| Compound | System | Method | Remark | Result |
|---|---|---|---|---|
| gaseous AlMe2(nPr) | name: dimethyl(propyl)aluminium | binary-encounter-Bethe (BEB) theory on G0W0 levels//ωB97X-D3(BJ) | not checked against measurements | electron-impact TICS at 10 eV 0.0750 Å²; electron-impact TICS at 12 eV 0.673 Å²; electron-impact TICS at 15 eV 2.82 Å²; electron-impact TICS at 20 eV 7.46 Å²; electron-impact TICS at 30 eV 13.8 Å²; electron-impact TICS at 50 eV 18.4 Å² |
| gaseous Te(SiH3) | name: (silyl)tellurium | binary-encounter-Bethe (BEB) theory on G0W0 levels//ωB97X-D3(BJ) | not checked against measurements | electron-impact TICS at 10 eV 0.485 Å²; electron-impact TICS at 12 eV 1.54 Å²; electron-impact TICS at 15 eV 3.43 Å²; electron-impact TICS at 20 eV 6.10 Å²; electron-impact TICS at 30 eV 9.21 Å²; electron-impact TICS at 50 eV 10.6 Å² |
| gaseous MnS | name: manganese monosulfide | binary-encounter-Bethe (BEB) theory on Hartree-Fock orbitals with an ωB97M-V threshold | not checked against measurements; its ionization threshold is unsure | electron-impact TICS at 10 eV 0.864 Å² |
| gaseous ScEt2(OH) | name: diethyl(hydroxo)scandium | binary-encounter-Bethe (BEB) theory on G0W0 levels//ωB97X-D3(BJ) | not checked against measurements | electron-impact TICS at 10 eV 0.670 Å²; electron-impact TICS at 12 eV 1.54 Å²; electron-impact TICS at 15 eV 3.65 Å²; electron-impact TICS at 20 eV 7.88 Å²; electron-impact TICS at 30 eV 13.7 Å²; electron-impact TICS at 50 eV 18.2 Å² |
| gaseous Zr(SiH3)Cl3 | name: trichloro(silyl)zirconium | binary-encounter-Bethe (BEB) theory on G0W0 levels//ωB97X-D3(BJ) | not checked against measurements | electron-impact TICS at 10 eV 0.0527 Å²; electron-impact TICS at 12 eV 0.430 Å²; electron-impact TICS at 15 eV 3.09 Å²; electron-impact TICS at 20 eV 8.10 Å²; electron-impact TICS at 30 eV 14.3 Å²; electron-impact TICS at 50 eV 18.6 Å² |
| gaseous SbH2(NEtMe) | name: (ethylmethylamido)dihydridoantimony | binary-encounter-Bethe (BEB) theory on G0W0 levels//ωB97X-D3(BJ) | not checked against measurements | electron-impact TICS at 10 eV 0.372 Å²; electron-impact TICS at 12 eV 1.18 Å²; electron-impact TICS at 15 eV 3.24 Å²; electron-impact TICS at 20 eV 7.22 Å²; electron-impact TICS at 30 eV 12.7 Å²; electron-impact TICS at 50 eV 16.6 Å² |
| gaseous SiI2 | name: diiodosilylene | binary-encounter-Bethe (BEB) theory on G0W0 levels//ωB97X-D3(BJ) | not checked against measurements | electron-impact TICS at 10 eV 0.334 Å²; electron-impact TICS at 12 eV 2.05 Å²; electron-impact TICS at 15 eV 5.16 Å²; electron-impact TICS at 20 eV 9.07 Å²; electron-impact TICS at 30 eV 13.3 Å²; electron-impact TICS at 50 eV 15.2 Å² |
| gaseous CHBrI | name: bromoiodomethyl radical | binary-encounter-Bethe (BEB) theory on G0W0 levels//ωB97X-D3(BJ) | not checked against measurements | electron-impact TICS at 10 eV 0.199 Å²; electron-impact TICS at 12 eV 1.16 Å²; electron-impact TICS at 15 eV 3.18 Å²; electron-impact TICS at 20 eV 6.18 Å²; electron-impact TICS at 30 eV 9.80 Å²; electron-impact TICS at 50 eV 12.1 Å² |
| gaseous PdCl2(PMe3) | name: dichloro(trimethylphosphine)palladium | binary-encounter-Bethe (BEB) theory on G0W0 levels//ωB97X-D3(BJ) | not checked against measurements | electron-impact TICS at 10 eV 0.273 Å²; electron-impact TICS at 12 eV 1.66 Å²; electron-impact TICS at 15 eV 4.87 Å²; electron-impact TICS at 20 eV 10.8 Å²; electron-impact TICS at 30 eV 19.0 Å²; electron-impact TICS at 50 eV 25.4 Å² |
| gaseous SbCl2(NEt2) | name: dichloro(diethylamido)antimony | binary-encounter-Bethe (BEB) theory on Hartree-Fock orbitals with an ωB97M-V threshold | not checked against measurements | electron-impact TICS at 10 eV 0.241 Å²; electron-impact TICS at 12 eV 0.810 Å²; electron-impact TICS at 15 eV 2.99 Å²; electron-impact TICS at 20 eV 8.16 Å²; electron-impact TICS at 30 eV 15.6 Å²; electron-impact TICS at 50 eV 21.6 Å² |
| gaseous FeCpCl | name: chloro(cyclopentadienyl)iron | binary-encounter-Bethe (BEB) theory on G0W0 levels//ωB97X-D3(BJ) | not checked against measurements | electron-impact TICS at 10 eV 0.229 Å²; electron-impact TICS at 12 eV 1.06 Å²; electron-impact TICS at 15 eV 3.11 Å²; electron-impact TICS at 20 eV 6.89 Å²; electron-impact TICS at 30 eV 12.4 Å²; electron-impact TICS at 50 eV 17.1 Å² |
| gaseous W(O)Et4 | name: tetraethyloxotungsten | binary-encounter-Bethe (BEB) theory on Hartree-Fock orbitals with an ωB97M-V threshold | not checked against measurements | electron-impact TICS at 10 eV 0.241 Å²; electron-impact TICS at 12 eV 0.881 Å²; electron-impact TICS at 15 eV 3.04 Å²; electron-impact TICS at 20 eV 9.14 Å²; electron-impact TICS at 30 eV 18.3 Å²; electron-impact TICS at 50 eV 26.1 Å² |
| gaseous ZnMePh | name: methyl(phenyl)zinc | binary-encounter-Bethe (BEB) theory on G0W0 levels//ωB97X-D3(BJ) | not checked against measurements | electron-impact TICS at 10 eV 0.421 Å²; electron-impact TICS at 12 eV 1.49 Å²; electron-impact TICS at 15 eV 3.81 Å²; electron-impact TICS at 20 eV 8.11 Å²; electron-impact TICS at 30 eV 14.3 Å²; electron-impact TICS at 50 eV 19.3 Å² |
| gaseous LuH3 | name: lutetium trihydride | binary-encounter-Bethe (BEB) theory on G0W0 levels//ωB97X-D3(BJ) | not checked against measurements | electron-impact TICS at 10 eV 0.0630 Å²; electron-impact TICS at 12 eV 0.775 Å²; electron-impact TICS at 15 eV 1.99 Å²; electron-impact TICS at 20 eV 3.53 Å²; electron-impact TICS at 30 eV 5.23 Å²; electron-impact TICS at 50 eV 6.32 Å² |
| gaseous GeCp(OH) | name: (cyclopentadienyl)(hydroxo)germanium | binary-encounter-Bethe (BEB) theory on G0W0 levels//ωB97X-D3(BJ) | not checked against measurements | electron-impact TICS at 10 eV 0.487 Å²; electron-impact TICS at 12 eV 1.55 Å²; electron-impact TICS at 15 eV 3.62 Å²; electron-impact TICS at 20 eV 7.44 Å²; electron-impact TICS at 30 eV 12.9 Å²; electron-impact TICS at 50 eV 17.2 Å² |
| gaseous IMe | name: 1,3-dimethylimidazol-2-ylidene | binary-encounter-Bethe (BEB) theory on G0W0 levels//ωB97X-D3(BJ) | not checked against measurements | electron-impact TICS at 10 eV 0.505 Å²; electron-impact TICS at 12 eV 1.42 Å²; electron-impact TICS at 15 eV 2.89 Å²; electron-impact TICS at 20 eV 6.33 Å²; electron-impact TICS at 30 eV 11.6 Å²; electron-impact TICS at 50 eV 16.0 Å² |
| gaseous PMe2(SiMe3) | name: dimethyl(trimethylsilyl)phosphine | binary-encounter-Bethe (BEB) theory on Hartree-Fock orbitals with an ωB97M-V threshold | not checked against measurements | electron-impact TICS at 10 eV 0.622 Å²; electron-impact TICS at 12 eV 1.39 Å²; electron-impact TICS at 15 eV 3.30 Å²; electron-impact TICS at 20 eV 8.36 Å²; electron-impact TICS at 30 eV 15.4 Å²; electron-impact TICS at 50 eV 20.8 Å² |
| gaseous Ga(CF3)2 | name: bis(trifluoromethyl)gallium | binary-encounter-Bethe (BEB) theory on G0W0 levels//ωB97X-D3(BJ) | not checked against measurements | electron-impact TICS at 10 eV 0.0487 Å²; electron-impact TICS at 12 eV 0.225 Å²; electron-impact TICS at 15 eV 0.619 Å²; electron-impact TICS at 20 eV 2.19 Å²; electron-impact TICS at 30 eV 5.99 Å²; electron-impact TICS at 50 eV 10.3 Å² |
| gaseous CrO(OH) | name: hydroxooxochromium | binary-encounter-Bethe (BEB) theory on G0W0 levels//ωB97X-D3(BJ) | not checked against measurements | electron-impact TICS at 10 eV 0.0534 Å²; electron-impact TICS at 12 eV 0.218 Å²; electron-impact TICS at 15 eV 1.06 Å²; electron-impact TICS at 20 eV 2.54 Å²; electron-impact TICS at 30 eV 4.61 Å²; electron-impact TICS at 50 eV 6.58 Å² |
| gaseous AlMe2(nBu) | name: butyldimethylaluminium | binary-encounter-Bethe (BEB) theory on G0W0 levels//ωB97X-D3(BJ) | not checked against measurements | electron-impact TICS at 10 eV 0.119 Å²; electron-impact TICS at 12 eV 0.791 Å²; electron-impact TICS at 15 eV 3.25 Å²; electron-impact TICS at 20 eV 8.48 Å²; electron-impact TICS at 30 eV 15.7 Å²; electron-impact TICS at 50 eV 21.1 Å² |
| gaseous InH2(NHMe) | name: dihydrido(methylamido)indium | binary-encounter-Bethe (BEB) theory on G0W0 levels//ωB97X-D3(BJ) | not checked against measurements | electron-impact TICS at 10 eV 0.229 Å²; electron-impact TICS at 12 eV 0.817 Å²; electron-impact TICS at 15 eV 2.08 Å²; electron-impact TICS at 20 eV 4.50 Å²; electron-impact TICS at 30 eV 7.81 Å²; electron-impact TICS at 50 eV 10.6 Å² |
| gaseous TiH(iPr)3 | name: hydridotriisopropyltitanium | binary-encounter-Bethe (BEB) theory on Hartree-Fock orbitals with an ωB97M-V threshold | not checked against measurements | electron-impact TICS at 10 eV 0.362 Å²; electron-impact TICS at 12 eV 1.29 Å²; electron-impact TICS at 15 eV 3.64 Å²; electron-impact TICS at 20 eV 9.97 Å²; electron-impact TICS at 30 eV 19.3 Å²; electron-impact TICS at 50 eV 27.0 Å² |
| gaseous GaCl2(OPh) | name: dichloro(phenoxo)gallium | binary-encounter-Bethe (BEB) theory on G0W0 levels//ωB97X-D3(BJ) | not checked against measurements | electron-impact TICS at 10 eV 0.290 Å²; electron-impact TICS at 12 eV 0.979 Å²; electron-impact TICS at 15 eV 3.57 Å²; electron-impact TICS at 20 eV 8.89 Å²; electron-impact TICS at 30 eV 16.4 Å²; electron-impact TICS at 50 eV 22.7 Å² |
| gaseous AlHEt2 | name: diethylhydridoaluminium | binary-encounter-Bethe (BEB) theory on G0W0 levels//ωB97X-D3(BJ) | not checked against measurements | electron-impact TICS at 10 eV 0.0602 Å²; electron-impact TICS at 12 eV 0.642 Å²; electron-impact TICS at 15 eV 2.47 Å²; electron-impact TICS at 20 eV 6.46 Å²; electron-impact TICS at 30 eV 11.8 Å²; electron-impact TICS at 50 eV 15.7 Å² |
| gaseous PdBr2 | name: palladium dibromide | binary-encounter-Bethe (BEB) theory on G0W0 levels//ωB97X-D3(BJ) | not checked against measurements | electron-impact TICS at 10 eV 0.0320 Å²; electron-impact TICS at 12 eV 1.10 Å²; electron-impact TICS at 15 eV 3.45 Å²; electron-impact TICS at 20 eV 6.85 Å²; electron-impact TICS at 30 eV 11.0 Å²; electron-impact TICS at 50 eV 14.1 Å² |
| gaseous Co(OH) | name: hydroxocobalt | binary-encounter-Bethe (BEB) theory on Hartree-Fock orbitals with an ωB97M-V threshold | not checked against measurements; its ionization threshold is unsure; spin-contaminated | electron-impact TICS at 10 eV 0.375 Å²; electron-impact TICS at 12 eV 0.741 Å²; electron-impact TICS at 15 eV 1.43 Å²; electron-impact TICS at 20 eV 2.48 Å² |
| gaseous SiBr2I | name: dibromoiodosilyl radical | binary-encounter-Bethe (BEB) theory on G0W0 levels//ωB97X-D3(BJ) | not checked against measurements | electron-impact TICS at 10 eV 0.170 Å²; electron-impact TICS at 12 eV 1.33 Å²; electron-impact TICS at 15 eV 4.47 Å²; electron-impact TICS at 20 eV 8.99 Å²; electron-impact TICS at 30 eV 14.2 Å²; electron-impact TICS at 50 eV 17.2 Å² |
| gaseous Rh(CO)(PF3) | name: carbonyl(trifluorophosphine)rhodium | binary-encounter-Bethe (BEB) theory on G0W0 levels//ωB97X-D3(BJ) | not checked against measurements | electron-impact TICS at 10 eV 0.487 Å²; electron-impact TICS at 12 eV 1.41 Å²; electron-impact TICS at 15 eV 2.72 Å²; electron-impact TICS at 20 eV 5.37 Å²; electron-impact TICS at 30 eV 9.92 Å²; electron-impact TICS at 50 eV 14.1 Å² |
| gaseous Ta(CH2Ph)Cl4 | name: (benzyl)tetrachlorotantalum | binary-encounter-Bethe (BEB) theory on G0W0 levels//ωB97X-D3(BJ) | not checked against measurements | electron-impact TICS at 10 eV 0.220 Å²; electron-impact TICS at 12 eV 1.34 Å²; electron-impact TICS at 15 eV 5.71 Å²; electron-impact TICS at 20 eV 14.0 Å²; electron-impact TICS at 30 eV 25.2 Å²; electron-impact TICS at 50 eV 33.7 Å² |
| gaseous Ir(OH) | name: hydroxoiridium | binary-encounter-Bethe (BEB) theory on Hartree-Fock orbitals with an ωB97M-V threshold | not checked against measurements; its ionization threshold is unsure | electron-impact TICS at 10 eV 0.239 Å²; electron-impact TICS at 12 eV 0.821 Å² |
| gaseous Fe(C4H6)(CO)3 | name: (butadiene)tricarbonyliron | binary-encounter-Bethe (BEB) theory on G0W0 levels//ωB97X-D3(BJ) | not checked against measurements | electron-impact TICS at 10 eV 0.463 Å²; electron-impact TICS at 12 eV 1.25 Å²; electron-impact TICS at 15 eV 2.80 Å²; electron-impact TICS at 20 eV 7.01 Å²; electron-impact TICS at 30 eV 14.1 Å²; electron-impact TICS at 50 eV 20.7 Å² |